Computed values

| Formula | Case | Functional | Remark | Result |
|---|---|---|---|---|
| amorphous TiO₂ with 4.1 OH/nm² | reaction O-H* + MoO2Br2 → O-MoOBr2(OH)*, cell footprint 1.46 nm², gas pressure set to 10 Pa | transition-state theory on HSE06-D3(BJ)//r²SCAN+rVV10 | r2SCAN+rVV10 missed its lab check on sticking probabilities; a higher saddle may lie on the way; an unconfirmed saddle; from a constrained structure, not a true saddle; one patch of a glass that a learned potential made; with estimated vibrations | log10 of the surface reaction rate constant relative to the adsorbed state, k in s⁻¹, T = 250 °C 6.1 |
| wurtzite-structure (B4) CoO(0001) with 5.7 bridging OH per nm², standing in for the native oxide of cobalt | reaction MoO2Cl2 → MoO2Cl* + Cl* at a full inhibitor layer of acetic acid (bound by AcOH + OH* → C2H3O2* + H2O; 5.7 per nm²), cell footprint 1.40 nm², gas pressure set to 10 Pa | transition-state theory on rev-vdW-DF2//r²SCAN+rVV10 | not checked against measurements; from a constrained structure, not a true saddle; its electronic state is in doubt; this method nearly closes the oxide's gap; with estimated vibrations | log10 of the surface reaction rate constant relative to the adsorbed state, k in s⁻¹, T = 400 °C 0.2 |
| Mo(110) (clean surface) | reaction Ru(EtCp)2 → Ru(EtCp)* + EtCp* (Ru(EtCp)2 = bis(ethylcyclopentadienyl)ruthenium) at a full inhibitor layer of 3-hexyne (bound by hexyne → C6H9* + ½ H2; 3.3 per nm²), cell footprint 1.54 nm², gas pressure set to 10 Pa | transition-state theory on optB88-vdW//r²SCAN+rVV10 | not checked against measurements; from a constrained structure, not a true saddle; the inhibitors move aside, over an unknown barrier; with estimated vibrations | log10 of the surface reaction rate constant relative to the adsorbed state, k in s⁻¹, T = 250 °C -46.6 |
| Ru(0001) (clean surface) | reaction [CH3S]* + HfCp(NMe2)3 → NMe2* + [CH3S]Hf(C5H5)(NMe2)2 (HfCp(NMe2)3 = (cyclopentadienyl)tris(dimethylamido)hafnium) at a full inhibitor layer of methanethiol (bound by MeSH → CH3S* + ½ H2; 6.3 per nm²), cell footprint 1.57 nm², gas pressure set to 10 Pa | transition-state theory on rev-vdW-DF2//r²SCAN+rVV10 | not checked against measurements; from a constrained structure, not a true saddle; with estimated vibrations | log10 of the surface reaction rate constant relative to the adsorbed state, k in s⁻¹, T = 250 °C -22.4 |